DFT results

Q: What does DFT-r2SCAN give for Hf5Zn4Al in P4/mmm?
A: The electrons per atom (filled shells, Hf 5d) is 3.5, the band centre from the Fermi level (filled shells, Hf 5d) is -2.23 eV, the electrons per atom (filled shells, Zn 3d) is 9.9, the band centre from the Fermi level (filled shells, Zn 3d) is -7.66 eV, the electrons per atom (filled shells, Al 3p) is 2.3 and the band centre from the Fermi level (filled shells, Al 3p) is -3.25 eV.

Q: What does DFT-r2SCAN give for Y₆AsP₃S₂ in C2/m, monoclinic?
A: The plasma frequency is 4.30 eV, the rms Fermi velocity is 8.13 ×10⁵ m/s, the resistivity times mean free path is 22.2 ×10⁻¹⁶ Ω m², the lowest plasma frequency is 4.17 eV, the highest plasma frequency is 4.37 eV and the resistivity times mean free path along best axis is 20.9 ×10⁻¹⁶ Ω m².

Task: estimate the DFT-r2SCAN result for NaVP₂S₆ in Fdd2, orthorhombic.
Answer: quadrupole coupling size (V) 8.03 MHz, highest NQR line (V) 1.68 MHz, field gradient Vzz (P) 0.67 ×10²¹ V/m² and field gradient's asymmetry (P) 0.42

Task: estimate the DFT-r2SCAN result for Sr3GaAlGe2 in Imm2.
Answer: interband ε2 (3 eV) 12 and interband ε2 (5 eV) 6.0

Q: What does r2SCAN+rVV10 give for SrAg₃Bi₂ in C2/m, monoclinic?
A: The absorption of a small sphere in water (400 to 700 nm) is 12 μm²/μm³ and the absorption of a small sphere in water (700 to 1350 nm) is 4.1 μm²/μm³.

Q: What does r2SCAN+rVV10 give for KBr₇ in Cmcm, orthorhombic?
A: The hole mass (along a) is 0.69 m_e and the hole mass (along b) is 0.72 m_e.

Task: estimate the r2SCAN+rVV10 result for Tl₂InUS₄ in P2/m, monoclinic.
Answer: volume 25.7 Å³/atom

Q: What does DFT-r2SCAN give for BaCuSi₂P₃ in P2₁/m, monoclinic?
A: The electron mass (at 23° from a) is 0.25 m_e, the electron mass (along b) is 0.34 m_e and the electron mass (at 23° from the normal to the ab plane) is 1.7 m_e.

Task: estimate the r2SCAN+U+rVV10 result for NiPt(NH3)4(C2O4)2·4H2O in I222.
Answer: site moments (Ni) 1.72 μB

Q: What does r2SCAN+U give for Ba₂FeOsO₆ in R3̄m, rhombohedral?
A: The mean Bader basin volume (Ba) is 21.9 Å³, the mean Bader basin volume (Fe) is 7.7 Å³, the mean Bader basin volume (Os) is 10.3 Å³ and the mean Bader basin volume (O) is 12.5 Å³.

Q: What does DFT-r2SCAN give for Hf₆MnRu₅ in Immm, orthorhombic?
A: The colour CIELAB (L*) is 78, the colour CIELAB (a*) is 0.00, the colour CIELAB (b*) is 3 and the colour CIELAB (C*) is 3.

Q: What does DFT-r2SCAN give for YOs₄P₁₂ in Im3̄, cubic?
A: The shear modulus is 116 GPa, the Young's modulus is 289 GPa, the Poisson ratio is 0.24, the density is 7.69 g/cm³, the hydrostatic bulk modulus is 188 GPa and the universal anisotropy index is 0.00.
Experimentally, it has a bulk modulus of 189 GPa (filled skutterudite).

Q: What does r2SCAN+rVV10 give for Tl₃BiSb₂Te₆ in C2/m, monoclinic?
A: The electrons per atom (filled shells, Sb 5s) is 1.9, the band centre from the valence band top (filled shells, Sb 5s) is -8.96 eV, the electrons per atom (filled shells, Sb 5p) is 2.7, the electrons per atom (filled shells, Te 5s) is 1.8, the band centre from the valence band top (filled shells, Te 5s) is -11.20 eV and the electrons per atom (filled shells, Te 5p) is 4.3.

Task: estimate the DFT-r2SCAN result for Sr₂Sn in Fm3̄m, cubic.
Answer: electrons per atom (filled shells, Sn 5s) 1.7, band centre from the valence band top (filled shells, Sn 5s) -6.05 eV, electrons per atom (filled shells, Sn 5p) 4.6 and band centre from the valence band top (filled shells, Sn 5p) -0.56 eV

Task: estimate the r2SCAN+rVV10 result for RbPbZnBr₅ in C2/c, monoclinic.
Answer: volume 35.7 Å³/atom

Q: What does DFT-r2SCAN give for Hf₄GaSnC₂ in P6̄m2, hexagonal?
A: The states at Fermi level with spin-orbit coupling is 0.27 per eV per atom.